1. Cs4ScMg3Mn4Bi8 (P42/mmc): r²SCAN largest atom-resolved magnetic moment 4.36 μB, μ0M 0.28 T, abs(P(EF)) 100 %, energy by which FM order is favored over the best competing order 44 meV per magnetic atom
2. In3C2 (Pmma): r²SCAN magnetization M 0.00 Bohr magnetons per atom
3. CaFeIn (P-62m): r²SCAN heat of formation 0.08 eV/atom
4. RuO2 (I41/amd): r²SCAN largest atom-resolved magnetic moment 0.78 μB, μ0M 0.00 T, abs(P(EF)) 0.00 %, energy by which FM order is favored over the best competing order -43.4 meV per magnetic atom
5. ZrAs2Se5 (P-1): r2SCAN+rVV10 calculated energy band gap 0.53 eV
6. Fe2Pd3CuAl6 (P4/mmm): r²SCAN atomic volume 13.2 Å^3/atom
7. Ga2TeSe2 (I41md): an optimally tuned hybrid (PBE-based) optimally tuned short-range exact-exchange fraction 34.4 %, ⟨r²⟩ − ⟨r⟩² of the Wannier function used for tuning 3.00 Å²
8. BNO4 (P21), (10-1) slab: r2SCAN+rVV10 (remark: perhaps lowered by a distortion) γ_surf 0.17 J/m^2